a-InGaZnO4 (low density, 4.75 g/cc), O atom (neighbours Ga at 1.83 Å (which has 4 O), Ga at 1.93 Å (5 O), Ga at 1.99 Å (5 O); 2.71 Å from the defect) at an O vacancy (charge +2; the missing O was bonded to 1 In and 2 Ga; nearest metals In at 2.0 Å, Ga at 2.7 Å, Ga at 3.0 Å, Ga at 3.2 Å and Ga at 3.7 Å)
functional: DFT (r2SCAN)
remark: not checked against measurements; a learned potential made the glass; includes a lasting rearrangement of the glass; without the cell's charged background, about 0.2 eV higher per unit of positive charge; with the core hole its sign may differ
O 1s XPS binding energy shift (initial-state approximation) referenced to the mean of all O sites in the defect-free film: 0.02 eV
initial-state O 1s core-level binding energy shift relative to the same atom in the defect-free structure: -0.54 eV

non-polar orthorhombic (Pbcn) HfO2 with Ce on 6.25% of the cation sites, clamped to the polar phase's (001) plane at -2% biaxial strain, in its own lowest orientation, one quasi-random Hf30Ce2O64 cell
functional: DFT-PBEsol
remark: not checked against measurements
total energy relative to the ferroelectric orthorhombic (Pca2_1) film: 30.1 meV per formula unit

F + Mg system (two neutral atoms in free space), lowest electronic state found, relative to the separate atoms
functional: scalar-relativistic CCSD(T)
remark: not checked against measurements
V(r = 0.1 Å): 8215.9 eV
V(r = 0.15 Å): 4261.8 eV
V(r = 0.2 Å): 2579.2 eV
V(r = 0.25 Å): 1677.7 eV
V(r = 0.3 Å): 1124.9 eV
V(r = 0.35 Å): 771.0 eV

rutile germania (P42/mnm), substitutional P on the Ge site (P_Ge), charge +1
functional: DFT-PBEsol
on-site spring constant k_min of phosphorus in the most compliant direction: 19.6 eV/Å²
intermediate principal on-site spring constant k_mid of phosphorus: 29.2 eV/Å²
on-site IFC of P (stiffest axis): 37.1 eV/Å²

Ge–Ge bond oxidation in GeH(GeH3)F-GeH3 (a germanium cluster model) by H2O2 in aqueous solution, 3 further explicit waters, etchant at 1 mol/L, multistep oxidation
functional: LC-ωPBE-D3(BJ)/SMD//B3LYP-D4
remark: this method missed its lab check; the change with temperature is unreliable; ωB97M-V's barriers for Ge and SiGe are far above those from measured etch rates
log₁₀(k_TST/s⁻¹) per bond (80 °C, [etchant] = 1 M): -11.4

amorphous Ga-Zn-O with Ga:Zn = 5:1, O atom (neighbours Ga at 1.76 Å (which has 3 O), Ga at 1.79 Å (4 O); 2.21 Å from the defect) at an O vacancy holding one H (charge +1; as H on metal; the missing O was bonded to 3 Ga; nearest metals Ga at 1.7 Å, Ga at 1.8 Å, Ga at 2.2 Å, Ga at 3.5 Å and Ga at 3.5 Å)
functional: r2SCAN ΔSCF
remark: not checked against measurements; a learned potential made the glass; without the cell's charged background, about 0.2 eV higher per unit of positive charge
XPS chemical shift ΔEb of the O 1s level relative to its mean in the defect-free film: -0.54 eV

bare Ir(111), surface Ir atom (bonded to 9 Ir, and to I of the adsorbate; level with the adsorbate-free surface's top heavy atom; one of 6 alike) beside reacted HfI4 (split into HfI3 (on Ir) and I (on Ir)), coverage 0.98 per nm²
functional: RPBE ΔSCF on r2SCAN+rVV10 geometries
remark: its lab check passed, but had no case like this; other products may be lower
Ir 4f7/2 BE (vs. EF, one-point calibration to experiment): 60.50 eV
Ir 4f7/2 core-level shift with respect to the substrate line: -0.31 eV

gas-phase reaction CH3C(O)OH + cyclo[OSiH2OSiH2OSiH2] → CH3C(O)OSiH2OSiH2OSiH2OH, second reactant: a molecular model of a siloxane ring of three Si; surface modeled: silica
functional: ωB97M-V//ωB97X-D3(BJ)
remark: not checked against measurements
ΔH‡(298 K) relative to separated reactants on the singlet surface: 50.0 kJ mol⁻¹

Pca2₁ ZrO2 with 3.12% Sr on cation sites, compensated by vacancies on 1.56% of O sites, clamped to the polar phase's (111) plane at -3% biaxial strain, in its own lowest orientation, one quasi-random Zr31SrO63 cell
functional: HSE06 on r2SCAN+rVV10 geometries
remark: not checked against measurements
highest occupied electronic level measured from that of the polar Pca2_1 film, with energies lined up at the anions: 0.00 eV
conduction band edge relative to that of the polar Pca21 film, with levels aligned at the anions: -0.02 eV

cubic diamond (carbon), substitutional F (F_C), charge -2, spin 1/2, about Cs symmetry, nucleus: C with 4 C at 1.53 to 1.55 Å, 3.7 Å from the atom with the most spin
functional: r2SCAN on HSE06 geometries
remark: in a test radical the isotropic part was over 25% off the all-electron value
¹³C isotropic hyperfine parameter a_iso: 12.7 MHz
dipolar ¹³C hyperfine coupling constant T (A∥ = a_iso + 2T): 0.81 MHz

gas-phase reaction [Mo(OEt)5]2 → 2 Mo(OEt)5
functional: a collision-limit estimate on PBE0-D3(BJ)
remark: not checked against measurements; a ground state's spin is unsure; at the collision or kT/h limit
upper limit of log10 k∞ (k∞ in s⁻¹) at 400 °C: 13.1

o-HfO2 (Pca2₁, polar) with 3.12% of O sites vacant and uncompensated, stress-free, Hf32O62 cell
functional: r2SCAN+rVV10
effective CN of Hf: 6.6
mean bond length of hafnium atoms: 2.129 Å
effective CN of O: 3.4
mean bond length of oxygen atoms: 2.128 Å

CH3–Si(111) with 100% coverage of the atop sites, surface Si atom (bonded to 3 Si, and to F of the adsorbate; 2.0 Å below the adsorbate-free surface's top heavy atom) beside reacted BF3 (split into CH3BF2 (with CH3 from the slab, with no bond to the surface) and F (on Si)), coverage 0.87 per nm²
functional: r2SCAN+rVV10
remark: other products may be lower
Si-Si bond distance: 2.35 Å
d(Si–F_ads): 1.65 Å

formation of [AlF6]³⁻ and H2O from [AlF5(H2O)]²⁻ and F⁻ in aqueous solution
functional: r2SCAN-D4/SMD//B3LYP-D4 with no outer waters
remark: the same calculation in ωB97M-V/SMD missed its lab check; the method's mean absolute error on like measurements is 8.8 log units
log K for binding at 25 °C: 5.9

β-Si3N4(0001) with 6.0 × 10¹⁴ cm⁻² OH and 6.0 × 10¹⁴ cm⁻² NH, bis(cyclopentadienyl)dihydridomolybdenum adsorbed, 1.50 nm² cell
functional: r2SCAN+rVV10
remark: the slab has a lower form
dipole moment change per cell upon adsorption (positive end outward = positive): 0.84 e Å
zero-point energy (ZPE) contribution to the adsorption energy: 0.04 eV
harmonic entropy change of adsorption, ΔS_ads(250 °C, 1 bar): -178 J/(mol K)

amorphous Al2O3 (7.2 F nm⁻²), reaction Al* + 3 F* + SiI4(g) → Al vacancy + AlF2I(g) + SiFI3(g) at a top Al atom (originally bonded to 2 O and 2 F), 1.11 nm² cell
functional: ωB97M-V//r2SCAN+rVV10
remark: r2SCAN+rVV10 missed its lab check on which materials etch; one patch of a glass that a learned potential made; the surface is metastable, as it has a lower form
energy change of the overall reaction per etched atom: 2.90 eV